Compound; System; Functional; Remark; Bulk-referenced ionization potential of the positively polarized surface [eV]; IE from the bulk valence band edge (P⁻ face) [eV]
polar o-phase (Pca21) ZrO₂ (101) film with 8 layers of metal ions and vacuum on both sides; top and bottom surfaces each with 3 adsorbed HF per 37 Å² cell, polar direction c; r2SCAN+rVV10; "the same calculation in HSE06 missed its lab check; it may have no barrier to the lower form; sensitive to the arrangement of H; only metastable; the k-mesh can miss a band edge"; 5.76; 7.97